1. a-HfO<sub>2</sub> with an OH site density of 6.7 sites/nm², reaction O-H* + HfCl4 → O-HfCl3* + HCl at a full inhibitor layer of hexafluoroacetylacetone (enol) (bound by Hhfac + OH* → C5HO2F6* + H2O; 2.5 per nm²), less one molecule per cell,, A = 1.19 nm² per cell: r²SCAN+rVV10 (remark: not checked against measurements; one patch of a glass that a learned potential made; the reference layer relaxed to a lower form) ΔE‡ relative to the separated reactants -0.84 eV, transition-state energy relative to the adsorbed state 0.78 eV, shift of the transition-state energy by the inhibitor, inhibited less uninhibited surface, each at its best site 0.81 eV, adsorbed-product state energy with respect to the isolated reactants -1.05 eV, reaction energy between isolated reactants and isolated products -0.44 eV
2. a-SiO<sub>2</sub> with an OH site density of 4.1 sites/nm², reaction O-[C3H9Si]* + TiBr4 → O-TiBr3* + [C3H9Si]Br at a full inhibitor layer of (dimethylamino)trimethylsilane (bound by SiMe3(NMe2) + H* → SiC3H9* + C2H7N; 2.8 per nm²), less one molecule per cell,, 1.45 nm² supercell, gas pressure 10 Pa: transition-state theory on r²SCAN+rVV10 (remark: not checked against measurements; one patch of a glass that a learned potential made; the slab has a lower form; with estimated vibrations) log10(net TOF / s⁻¹) at 250 °C, without competing reactions -14.3, log10(net TOF / s⁻¹) at 400 °C, without competing reactions -11.2, log10(net TOF / s⁻¹) at 550 °C, without competing reactions -9.2
3. clean molybdenum (110) surface, tris(tert-butoxy)(hydroxy)silane adsorbed on a full inhibitor layer of (dimethylamino)trimethylsilane (bound by SiMe3(NMe2) → SiC5H14N* + ½ H2; 2.0 per nm²), A = 1.54 nm² per cell: r²SCAN+rVV10 (remark: not checked against measurements) molecular ΔE<sub>ads</sub> (negative for binding) -0.75 eV
4. TiN(100) (clean surface), reaction [C12H28NSi]* + Ru(EtCp)2 → EtCp* + [C12H28NSi]Ru(EtCp)* (Ru(EtCp)2 = bis(ethylcyclopentadienyl)ruthenium) at a full inhibitor layer of (dimethylamino)dimethyl(octyl)silane (bound by SiMe2(nOct)(NMe2) → SiC12H28N* + ½ H2; 1.1 per nm²), A = 1.78 nm² per cell: rev-vdW-DF2//r²SCAN+rVV10 (remark: not checked against measurements; from a constrained structure, not a true saddle) ΔE‡ relative to the separated reactants 4.79 eV
5. clean ruthenium (0001) surface, reaction Ru(EtCp)2 → C14H17Ru* + H* (by C-H scission; Ru(EtCp)2 = bis(ethylcyclopentadienyl)ruthenium) at a full inhibitor layer of phenol (bound by phenol → C6H5O* + ½ H2; 2.5 per nm²), 1.57 nm² supercell, gas pressure 10 Pa: transition-state theory on rev-vdW-DF2//r²SCAN+rVV10 (remark: not checked against measurements; assumes that the H is carried off; the inhibitors move aside, over an unknown barrier; with estimated vibrations) log10(net TOF / s⁻¹) at 150 °C, without competing reactions -19.5, log10(net TOF / s⁻¹) at 250 °C, without competing reactions -16.1, log10(net TOF / s⁻¹) at 350 °C, without competing reactions -13.7
6. non-crystalline Si<sub>3</sub>N<sub>4</sub> with 4.3 surface NH<sub>2</sub> and 4.3 surface NH per square nanometer, reaction [C8H17O3P]H* + Hf(NMe2)4 → [C8H17O3P]Hf(NMe2)3* + HNMe2 (Hf(NMe2)4 = tetrakis(dimethylamido)hafnium) at a full inhibitor layer of octylphosphonic acid (bound by OctPO3H2 + NH2* → PC8H18O3* + NH3; 4.3 per nm²), less one molecule per cell,, 1.16 nm² supercell, gas pressure 10 Pa: transition-state theory on rev-vdW-DF2//r²SCAN+rVV10 (remark: not checked against measurements; from a constrained structure, not a true saddle; its edge-sharing tetrahedra may be unusually reactive; one patch of a glass that a learned potential made; the reference layer relaxed to a lower form; the slab has a lower form; with estimated vibrations) log10(net TOF / s⁻¹) at 150 °C, without competing reactions -16.2, log10(net TOF / s⁻¹) at 250 °C, without competing reactions -14.4, log10(net TOF / s⁻¹) at 350 °C, without competing reactions -13.2
7. a-Al<sub>2</sub>O<sub>3</sub> with an OH site density of 7.2 sites/nm², reaction O-[C4H11Si]* + MoO2Cl2 → O-MoOCl2(O[C4H11Si])* at a full inhibitor layer of butylsilane (bound by SiH3(nBu) + H* → SiC4H11* + H2; 2.7 per nm²), 1.11 nm² supercell, gas pressure 10 Pa: transition-state theory on rev-vdW-DF2//r²SCAN+rVV10 (remark: not checked against measurements; from a constrained structure, not a true saddle; one patch of a glass that a learned potential made; the slab has a lower form; with estimated vibrations) log10 of the forward rate constant from the adsorbed state (s⁻¹) at 400 °C 6.6
8. bare Cu(110), reaction [C5H14NSi]* + HfCl4 → Cl* + [C5H14NSi]HfCl3* at a full inhibitor layer of (dimethylamino)trimethylsilane (bound by SiMe3(NMe2) → SiC5H14N* + ½ H2; 1.9 per nm²), 1.08 nm² cell: rev-vdW-DF2//r²SCAN+rVV10 (remark: not checked against measurements; from a constrained structure, not a true saddle; the top may be a constrained point on the way into the layer) ΔE‡ relative to the separated reactants -0.37 eV
9. wurtzite CoO(0001) with 5.7 bridging OH per nm² (a model of cobalt's native oxide), MoO2Cl2 adsorbed on a full inhibitor layer of aniline (bound by aniline + OH* → C6H6N* + H2O; 3.6 per nm²), 1.40 nm² cell, gas at 10 Pa: transition-state theory on HSE06-D3(BJ)//r²SCAN+rVV10 (remark: not checked against measurements; with estimated vibrations) log10 of the equilibrium fractional coverage of the molecular (non-dissociated) precursor state at 400 °C, ignoring its reactions -0.1
10. hydroxylated monoclinic ZrO2(-111), with 4.5 bridging OH per nm², reaction O-H* + Zr(NMe2)4 → O-Zr(NMe2)3* + HNMe2 (Zr(NMe2)4 = tetrakis(dimethylamido)zirconium) at a full inhibitor layer of acetylacetone (enol) (bound by Hacac + OH* → C5H7O2* + H2O; 3.0 per nm²), 1.33 nm² cell: HSE06-D3(BJ)//r²SCAN+rVV10 (remark: not checked against measurements; the inhibitors move aside, over an unknown barrier) ΔE‡ relative to the separated reactants 2.13 eV, transition-state energy relative to the adsorbed state 2.83 eV, shift of the transition-state energy by the inhibitor, inhibited less uninhibited surface, each at its best site 4.93 eV, adsorbed-product state energy with respect to the isolated reactants 2.05 eV, reaction energy between isolated reactants and isolated products 0.92 eV
11. tungsten (110) surface with an ordered (2×1) oxygen adlayer in three-fold hollows at half-monolayer coverage, reaction HfCl4 → HfCl3* + Cl* at a full inhibitor layer of (dimethylamino)trimethylsilane (bound by SiMe3(NMe2) → SiC3H9* + C2H6N*; 1.2 per nm²), less one molecule per cell,, A = 1.70 nm² per cell: optB88-vdW//r²SCAN+rVV10 (remark: not checked against measurements) ΔE‡ relative to the separated reactants -1.93 eV, transition-state energy relative to the adsorbed state 0.00 eV, adsorbed-product state energy with respect to the isolated reactants -1.90 eV
12. a-TiO<sub>2</sub> with an OH site density of 4.1 sites/nm², reaction O-H* + Ru(EtCp)(NC4H4) → O-Ru(EtCp)* + pyrrole (Ru(EtCp)(NC4H4) = (ethylcyclopentadienyl)(pyrrolyl)ruthenium), 1.46 nm² supercell, gas pressure 10 Pa: transition-state theory on r²SCAN+rVV10 (remark: not checked against measurements; one patch of a glass that a learned potential made) log10 of the frequency factor for desorption of the gaseous product in s⁻¹ at 250 °C 17.7, 250 °C desorption rate constant of the gaseous product, as log10(k/s⁻¹) 8.8
13. bare Co(0001), reaction MoCl5 → MoCl4* + Cl* at a full inhibitor layer of trimethoxy(propyl)silane (bound by Si(nPr)(OMe)3 → SiC6H15O3* + ½ H2; 1.4 per nm²), less one molecule per cell,, 1.47 nm² cell: rev-vdW-DF2//r²SCAN+rVV10 (remark: not checked against measurements; an unconfirmed saddle; its electronic state is in doubt) ΔE‡ relative to the separated reactants -4.03 eV, transition-state energy relative to the adsorbed state 0.22 eV
14. hydroxylated (0001) face of hexagonal La<sub>2</sub>O<sub>3</sub> at an areal OH density of 10.0 nm⁻², MoO2Cl2 adsorbed on a full inhibitor layer of aniline (bound by aniline + OH* → C6H6N* + H2O; 3.3 per nm²), less one molecule per cell,, A = 1.20 nm² per cell: optB88-vdW//r²SCAN+rVV10 (remark: not checked against measurements; includes a rearrangement of the surface; the slab has a lower form; the surface has many forms, and lower ones may exist) molecular ΔE<sub>ads</sub> (negative for binding) -1.64 eV